First-principles data

r2SCAN on r2SCAN+rVV10 geometries gives an F atom (bonded to C; one of 3 alike) of intact adsorbed CF3COOH on hydroxylated α-Al2O3(0001), with 15.3 bridging OH per nm² (coverage 0.73 per nm²) (remark: partly dissociated, with a bond stretched by over 18%) a Bader charge of F (ground state) of -0.66 e, a Bader charge of F (with the core hole, counting its charge) of 0.08 e and an adsorbate's gain of Bader electrons with the core hole (which overstates the charge transfer) of 0.07.
r2SCAN on r2SCAN+rVV10 geometries gives an F atom (in F4P; bonded to P; F-P 1.60 Å; one of 2 alike) of reacted PF5 (split into F4HOP (with OH from the slab, with no bond to the surface) and F (on Si)) on α-cristobalite SiO2(101) with 4.9 Q³ silanols/nm² (coverage 0.61 per nm²) (remark: other products may be lower) a Bader charge of F (ground state) of -0.80 e, a Bader charge of F (with the core hole, counting its charge) of 0.01 e and an adsorbate's gain of Bader electrons with the core hole (which overstates the charge transfer) of 0.11.